First-principles data

At the GGA-PBE level, Si substituting for Sb in Ni3Sn2Sb2 (C2/m) (under -1% of biaxial strain in the (001) plane (on the ordered crystal's own axes), 10% Si) shows a unit-cell parameter a of 12.22 Å, a lattice constant b of 4.054 Å, a unit-cell parameter c of 5.295 Å, an average distance from the dopant site to its 5 nearest neighbors of 2.473 Å and an atomic volume change ΔΩ/Ω0 of -1.075 %.
According to r²SCAN, substitutional P on the Ge site (site 1 of 3) in monoclinic Si6Ge5C (Cm) (x_P = 6.67%) has a unit-cell parameter a of 6.489 Å, a lattice constant b of 11.32 Å, a unit-cell parameter c of 6.479 Å, an average distance from the dopant site to its 4 nearest neighbors of 2.310 Å and an atomic volume change ΔΩ/Ω0 of -1.103 %.